Calculated properties

formula & system & functional & remark & electric quadrupole interaction constant C_Q(⁶⁷Zn) [MHz] \\
\hline
non-crystalline InGaZnO4 & Zn atom (bonded to 5 O at 1.96 to 2.38 Å), quenched structure 6, no defects & HSE06 on r2SCAN geometries & such values missed their lab check; a learned potential made the glass & -19.0 \\